Computed values

Crystal & Symmetry & System & Functional & Remark & Highest phonon wavenumber at q = 0 (without LO–TO splitting) [cm-1] \\
\hline
orthorhombic Nb3B4 (niobium boride) & Immm, orthorhombic & (100) biaxial strain, ε = -1.6% & PBEsol & without LO-TO splitting & 811 \\
In4PAsBi2 & P-42m & - & r²SCAN & without LO-TO splitting & 269 \\